DFT results

| formula | symmetry | system | theory | result |
|---|---|---|---|---|
| CoTaO4 | P-421m | - | r2SCAN | bulk modulus 249 GPa |
| orthorhombic Y<sub>2</sub>MnTe<sub>7</sub> | Cmcm | wavelength: 633, thickness: 10 | r2SCAN+rVV10, for the best-conducting or the mean polarisation | energy of the lowest plasmon for the best-conducting or the mean polarisation 2.20 eV |
| monoclinic AgGaSi<sub>2</sub>As<sub>2</sub>P<sub>2</sub> | C2 | carriers: holes | PBEsol, with HSE06's band energies | hole mobility from full matrix elements, along the best axis 340 cm²/(V s); weighted hole mobility, the mobility times the density-of-states mass to the power 3/2 110 cm²/(V s); momentum relaxation time of holes 51 fs; size of the Seebeck coefficient with 10¹⁸ holes per cm³, by that model 400 μV/K; acoustic phonons' share of the holes' resistance, to the nearest 5% 10 %; holes' density-of-states mass on HSE06's bands 0.71 mₑ |
| orthorhombic V<sub>2</sub>O<sub>3</sub> (vanadium(III) oxide) | Ibca | - | r2SCAN+U | net magnetic moment 0.00 μB/atom |
| Nb3W | Cmme | (010) surface | r2SCAN | surface energy 2.56 J/m2 |
| Y2WN4 | Pnma | - | r2SCAN, at 300 K with vibrations | volume at 300 K with vibrations by r2SCAN 15.54 Å³ per atom |
| Sc2Hf5N7 | I4/mmm | - | r2SCAN with the coupling to phonons | Sommerfeld coefficient γ in r2SCAN 14.01 mJ/(mol K²) |
| trigonal Ti<sub>2</sub>Ge<sub>2</sub>N<sub>5</sub> | P-3m1 | - | r2SCAN with the coupling to phonons | Sommerfeld coefficient γ in r2SCAN 5.62 mJ/(mol K²) |
| triclinic MgAl<sub>14</sub>O<sub>18</sub>(NO<sub>3</sub>)<sub>2</sub>(OH)<sub>6</sub> | P-1 | - | r2SCAN+rVV10 | density 3.37 g/cm³; cohesive energy 5.64 eV/atom |
| AgCu2Sc3Se6 | C2/m | - | r2SCAN | free path beyond which half of the heat is carried at 300 K by the Boltzmann equation in r2SCAN 2.8 nm; share of the heat-carrying phonons' scattering that is by four-phonon collisions at 300 K by the Boltzmann equation in r2SCAN 24.0 % |
| Ba6Pb10Zr5O16Se4S6 | I4/mmm | - | r2SCAN | formation energy -2.30 eV/atom |
| tetragonal Nb<sub>2</sub>ON<sub>2</sub>F | I4/mmm | - | r2SCAN | calculated band gap 0.00 eV |